Computed values

crystal & space group & system & theory & remark & average Fermi velocity [×10⁵ m/s] \\
\hline
PtPb$_{3}$Bi intermetallic & P4$_{2}$/mnm, no. 136 & r2SCAN lattice parameters and atomic positions & HSE06 & without dispersion, so weakly bound layers or chains may lie too far apart & 7.44 \\
BaNi2P2 & I4/mmm & r2SCAN structure & r2SCAN with spin–orbit coupling & - & 5.29 \\
SnTa3S6 & P63/mcm & r2SCAN structure & LAK & - & 4.38 \\
CdCu$_{2}$ Laves phase & P6$_{3}$/mmc, no. 194 & r2SCAN lattice parameters and atomic positions & r2SCAN & - & 9.44 \\
Y$_{3}$Ir intermetallic & Pnma, no. 62 & relaxed using the r2SCAN functional, c the shortest axis and b the longest & PBEsol & - & 1.75 \\
Zr$_{7}$P$_{4}$ (zirconium phosphide) & C2/m, no. 12 & structure optimized with r2SCAN, axes chosen so that a > c > b & HSE06 & - & 3.23 \\
LaIrSi3 & I4mm & r2SCAN structure & HSE06 & - & 7.44 \\
Pd$_{3}$Bi$_{2}$Se$_{2}$ (palladium bismuth selenide) & C2/m, no. 12 & structure relaxed with r2SCAN, axes chosen so that a > b > c & r2SCAN & - & 6.47 \\
GaTa$_{4}$Se$_{8}$ (gallium tantalum selenide) & F$\bar{4}$3m, no. 216 & r2SCAN lattice parameters and atomic positions & HSE06 & - & 1.89 \\
YRhGa & Pnma & r2SCAN structure, axes b < a < c & r2SCAN with spin–orbit coupling & - & 4.36 \\
IrIn$_{3}$ intermetallic & Pnma, no. 62 & relaxed using the r2SCAN functional, c the shortest axis and b the longest & PBEsol & - & 5.47 \\
Hg$_{2}$AsF$_{6}$ & C2/m, no. 12 & at the r2SCAN equilibrium geometry, lattice constants ordered a < c < b & HSE06 & without dispersion, so weakly bound layers or chains may lie too far apart & 14.4 \\
Y5Ni2Bi & I4/mcm & r2SCAN structure & HSE06 & - & 2.54 \\
Zr$_{5}$Sn$_{3}$N (zirconium tin nitride) & P6$_{3}$/mcm, no. 193 & r2SCAN lattice parameters and atomic positions & r2SCAN & - & 3.27 \\
CsCl-type ruthenium monosilicide & - & r2SCAN lattice parameters and atomic positions & r2SCAN with spin–orbit coupling & - & 11.6 \\
SrPd$_{4}$B (strontium palladium boride) & Pnma, no. 62 & structure optimized with r2SCAN, axes chosen so that c > a > b & PBEsol & - & 4.90 \\
Chevrel-phase Mo$_{3}$S$_{4}$ & - & r2SCAN lattice parameters and atomic positions & HSE06 & - & 2.57 \\
Li$_{4}$La$_{3}$Ge$_{4}$ (lithium lanthanum germanide) & Immm, no. 71 & r2SCAN-relaxed structure, a < b < c & r2SCAN & - & 4.39 \\
Sr2Pt2Cd & Immm & r2SCAN structure, axes a < b < c & r2SCAN with spin–orbit coupling & - & 6.56 \\
Mo$_{2}$As$_{3}$ (molybdenum arsenide) & C2/m, no. 12 & structure optimized with r2SCAN, axes chosen so that a > c > b & r2SCAN with spin–orbit coupling & - & 3.03 \\
Al$_{8}$Mo$_{3}$ intermetallic & C2/m, no. 12 & structure optimized with r2SCAN, axes chosen so that c > a > b & r2SCAN & its Fermi surface is small, so slight doping could change this greatly; it has a gap, or nearly one, in some functional, so may be no metal & 2.47 \\
Pd5TlP & P4/mmm & r2SCAN structure & r2SCAN & - & 7.09 \\
YPdSi (yttrium palladium silicide) & Pmmn, no. 59 & at the r2SCAN equilibrium geometry, lattice constants ordered a < c < b & PBEsol & - & 4.72 \\
C15 Ir$_{2}$La & - & r2SCAN lattice parameters and atomic positions & LAK & - & 3.97 \\